Calculated properties

Si-doped m-Hf<sub>0.5</sub>Zr<sub>0.5</sub>O<sub>2</sub> (P21/c), 6.25 cat% Si, clamped to the polar phase's (111) plane at -2% biaxial strain, in its own lowest orientation, one quasi-random Hf15Zr15Si2O64 cell
functional: r²SCAN+rVV10
remark: the monoclinic phase is strongly distorted
Born effective charge Z* of Si (average): 4.14 e
Born effective charge Z* of Hf (average): 5.19 e
Born effective charge Z* of Zr (average): 5.26 e
Born effective charge Z* of O (average): -2.58 e

tetragonal (P42/nmc) HfO<sub>2</sub> with Si on 6.25% of the cation sites, the dopants occupying adjacent cation planes in turn, normal to the c axis of the polar phase, stress-free, Hf30Si2O64 cell
functional: r²SCAN+rVV10
remark: the tetragonal cell is distorted, and is tetragonal only on average; the cell is held, and may deform if free
Born effective charge Z* of Si (average): 3.84 e
Born effective charge Z* of Hf (average): 5.22 e
Born effective charge Z* of O (average): -2.57 e